Simulation summary

Compound  Space group  Theory  Result
monoclinic Pt8Rh2Cr  C2/m  r²SCAN  plasma frequency 4.88 eV; rms band velocity at the Fermi level 3.36 ×10⁵ m/s; ρλ 7.87 ×10⁻¹⁶ Ω m²; min. plasma freq. 4.54 eV; maximum Drude plasma frequency 5.24 eV; best-axis ρλ 6.95 ×10⁻¹⁶ Ω m²
monoclinic C13H9BF2N2S  Cc  r²SCAN+rVV10  theoretical bandgap energy 1.8 eV
monoclinic PdY2CaO6  P2_1/c  r²SCAN  E(VB) − E(VB−1) 0.16 eV
orthorhombic La5SiBi2  Pnma  r²SCAN+rVV10  density of states at the Fermi energy including spin-orbit interaction 0.64 per eV per atom